Calculated properties

When holes in SrHfSi3O9 [P-6c2] is calculated with r2SCAN+SOC, the absolute Seebeck coefficient S(T = 900 K) at doping level N = 1e+18 cm⁻³ is 796 μV/K, the absolute Seebeck coefficient S(T = 900 K) at doping level N = 1e+19 cm⁻³ is 598 μV/K, the absolute Seebeck coefficient S(T = 900 K) at doping level N = 1e+20 cm⁻³ is 400 μV/K and the absolute Seebeck coefficient S(T = 900 K) at doping level N = 1e+21 cm⁻³ is 200 μV/K.
We ran HSE06+SOC on holes in Heusler Ru2TiSn [Fm-3m] and found that its absolute Seebeck coefficient S(T = 900 K) at doping level N = 1e+18 cm⁻³ is 274 μV/K, its absolute Seebeck coefficient S(T = 900 K) at doping level N = 1e+19 cm⁻³ is 312 μV/K and its absolute Seebeck coefficient S(T = 900 K) at doping level N = 1e+20 cm⁻³ is 168 μV/K.
When the calcium fluoride CaF2 [P42/mnm] is calculated with DFT (r2SCAN), the average Ca vibrational frequency ωav is 236 cm⁻¹ and the average F vibrational frequency ωav is 248 cm⁻¹.
When Sc2AlMoO6 [R3] (at 300 K) is calculated with r2SCAN+U, the lattice thermal conductivity is 13 W/(m K), the isotopically pure κph is 13 W/(m K), the lattice thermal conductivity of a polycrystal with 100 nm grains is 7.5 W/(m K), the lattice contribution to the thermal diffusivity is 4.6 mm²/s, the constant-volume heat capacity is 2.82 MJ/(m³ K) and the anharmonic phonon line width in % of frequency (heat-capacity-weighted average) is 1.2.
When the calcium gallium arsenide CaGa2As2 [P63/mmc] is calculated with r2SCAN+SOC (remark: The undoped crystal's own electrons and holes change the coefficient by 10 μV/K or more up to 10¹⁸ per cm³ at 600 K and up to 10¹⁹ at 900 K, and the second set's often at heavier doping and lower temperature too. Those values hang on the gap, and on giving electrons and holes the same relaxation time. r2SCAN usually makes a gap too narrow. HSE06 gives these bands a gap of 0.47 eV), the ni at 300 K is 3.1e+16 cm^-3, the ni at 600 K is 1.2e+18 cm^-3 and the ni at 900 K is 5.6e+18 cm^-3.
When the Y-Cu-Al compound YCu4Al [Cmmm] is calculated with DFT (r2SCAN), the electron-phonon interaction constant λel-ph is 0.33, the percentage of the electron-phonon coupling constant λ from the three lowest branches is 30 %, the critical temperature for superconductivity is 0.00 K, the superconducting Tc from anisotropic theory is 0.00 K, the electronic heat capacity coefficient renormalised by electron-phonon coupling is 8.7 mJ/(K² mol of formula units) and the electronic density of states N(EF) for both spin directions is 0.46 per eV per atom.
When Cr4SnS8 [F-43m] (at 300 K) is calculated with DFT (r2SCAN), the phonon frequency below which 50% of the heat is carried is 55 cm⁻¹ and the phonon frequency below which 90% of the heat is carried is 108 cm⁻¹.
We ran r2SCAN+U on maricite NaFePO4 and found that its specific isochoric heat capacity cv at T = 298 K is 0.702 J g⁻¹ K⁻¹.
We ran hybrid DFT (HSE06) on TlSn2(PO4)3 [R-3c] and found that its electronic part of the relative permittivity (εel) is 2.84, its optical index n is 1.69, its linear birefringence is 0.040, its reflectance in the transparent region below the gap is 0.065 and its clamped-ion polarisability is 22.8 Å³ per formula unit.
When CaPdSeO6 [P312] (at T = 600 K) is calculated with DFT (r2SCAN), the median mean free path of heat carriers is 17 nm, the median phonon group velocity (heat-carrying modes) is 3.4 km s⁻¹ and the median relaxation time of heat-carrying phonons is 5.3 ps.
When In2Te2S [C2/m] is calculated with HSE06+SOC, the ni at 900 K is 1.3e+15 cm^-3.
When Rb6AlSb3 [P21/m] (at 300 K) is calculated with r2SCAN+rVV10, the κL along a is 0.34 W/(m K), the b-axis lattice thermal conductivity is 0.43 W/(m K) and the lattice thermal conductivity κl in the c direction is 0.36 W/(m K).
We ran r2SCAN+U on the lanthanum magnesium nickel oxide La2MgNiO6 [R-3] and found that its distance between the nearest nickel and oxygen atoms is 1.87 Å, its distance between the nearest magnesium and oxygen atoms is 2.02 Å and its distance between the nearest lanthanum and oxygen atoms is 2.46 Å.
When the Y-Zn-Al compound YZnAl [P63/mmc] is calculated with DFT (r2SCAN), the Δa/a (%) per 1% ΔV/V is 0.22 and the percentage change in lattice constant c for a volume change of 1% is 0.56.
When the cadmium thallium antimonide Cd3Tl2Sb3 [C2/m] is calculated with r2SCAN+rVV10, the highest lattice vibrational frequency is 166 cm⁻¹, the phonon band center is 80 cm⁻¹, the equivalent Debye temperature for the first phonon frequency moment is 154 K, the maximum phonon gap width Δω_max is 10 cm⁻¹, the zero-point energy is 15.0 meV atom⁻¹ and the specific isochoric heat capacity cv at T = 298 K is 0.177 J g⁻¹ K⁻¹.
When electron transport in rubidium lithium vanadium oxide Rb2LiVO4 [Cmc21] is calculated with HSE06+SOC (remark: The electrons are so heavy that they may hop rather than move in bands, which the calculation assumes), the absolute Seebeck coefficient S(T = 300 K) at doping level N = 1e+18 cm⁻³ is -741 μV/K, the absolute Seebeck coefficient S(T = 300 K) at doping level N = 1e+19 cm⁻³ is -543 μV/K, the absolute Seebeck coefficient S(T = 300 K) at doping level N = 1e+20 cm⁻³ is -346 μV/K and the absolute Seebeck coefficient S(T = 300 K) at doping level N = 1e+21 cm⁻³ is -158 μV/K.